Computed values

We ran DFT (PBEsol) on TaGeW2Si2 (Amm2) (at a pressure of 20 GPa) and found that its volume is 14 Å^3/atom. When Y4PSe2Te (P2/m) is calculated with WC, the volume is 24 Å^3/atom.